Calculated properties

Within r2SCAN+D3(BJ)-ATM, Sn<sub>3</sub>Si<sub>4</sub>C<sub>3</sub> [Cm] is found to have a density of states N(E) averaged over approximately E<sub>F</sub> ± 0.4 eV of 0.163 states/eV per atom. ZrSn2Se4Te2 [P3m1] (-0.75% biaxial strain in the (0001) plane) was studied in r2SCAN+D3(BJ), where its density of states N(E) averaged over approximately E<sub>F</sub> ± 0.2 eV equals 0.152 states/eV per atom, its total energy per atom referenced to zero strain equals 0.961 meV/atom and its average in-plane stress (tensile positive) equals -0.802 GPa.